First-principles data

orthorhombic copper indium tin oxide (CuInSnO4) (Pmc2_1, No. 26) was studied in MACE-MPA-0 (machine-learned potential) (remark: without LO-TO splitting), where its highest phonon wavenumber at q = 0 (without LO–TO splitting) equals 551 1/cm.
orthorhombic CoPtNi2 intermetallic (Pmmm, No. 47) was studied in SevenNet-l3i5 (machine-learned potential), where its lowest q = 0 optical phonon frequency ν_opt (minus sign if imaginary) equals 106.0 1/cm.
Within SevenNet-0 (machine-learned potential), trigonal C8PbSi7 (P3m1, No. 156) is found to have a lowest q = 0 optical phonon frequency ν_opt (minus sign if imaginary) of 57.63 1/cm.
InGa4As5 (Imm2) was studied in GFN1-xTB (tight binding), where its mean atomic volume equals 24.2 Å3/atom.
Within AM05, trigonal Ni2Al intermetallic (P-3m1, No. 164) (+4.5% uniaxial strain along [11-20]) is found to have a DOS near EF (about ±0.2 eV) of 0.521 states/eV per atom.
Within PBE+D3(BJ), trigonal STeW (P-3m1, No. 164) (-2.25% biaxial strain in the (0001) plane) is found to have an E_strained − E_unstrained of 15.53 meV per atom and a mean in-plane stress σ∥ (positive = tensile) of -5.504 GPa.
Cs2PbSnI6 (P4/m) (-3% biaxial strain in the (001) plane, other dimensions held) was studied in GGA-PBEsol, where its conduction-band effective mass equals 0.11 m0.
InAlO3 (R-3c) was studied in PW91, where its calculated Eg equals 2.19 eV.
Within PBE0, PbGePAs (R3m) (at 2 GPa) is found to have a calculated Eg of 1.16 eV.
Within LAK, tetragonal SSeZn2 (P-4m2, No. 115) (+3% biaxial strain in the (001) plane, other dimensions held) is found to have an E_strained − E_unstrained of 14.81 meV per atom and a mean in-plane stress σ∥ (positive = tensile) of 3.559 GPa.
cubic ZrCd3 intermetallic (Pm-3m, No. 221) was studied in GGA-PBE, where its bulk modulus B equals 77 GPa.
Within MACE-MPA-0 (machine-learned potential), monoclinic Ge3IrNi3Si (Pm, No. 6) is found to have a mean atomic volume of 13.9 Å3/atom.
tetragonal BaNbO6SrTi (P4mm, No. 99) (+2.4% biaxial strain in the (001) plane) was studied in GGA-PBE, where its DOS near EF (about ±0.2 eV) equals 0.218 states/eV per atom.
Within GGA-PBEsol, monoclinic hafnium zirconium titanium oxide (Hf2ZrTiO8) (Cm, No. 8) (-1% biaxial strain in the (010) plane) is found to have a directionally averaged hole effective mass (harmonic mean) of 2.664 m0, an E_strained − E_unstrained of 3.098 meV per atom and a mean in-plane stress σ∥ (positive = tensile) of -3.610 GPa.
Within GGA-PBE, orthorhombic As2In7P5 (Imm2, No. 44) (Imm2 order with 43% unlike pairs) is found to have a calculated smallest valence-to-conduction band gap at the same k-point of 0.294 eV.
trigonal indium aluminum arsenide (InAl2As3) (P3m1, No. 156) (-1% biaxial strain in the (0001) plane) was studied in r2SCAN meta-GGA, where its mean atomic volume equals 24.3 Å3/atom.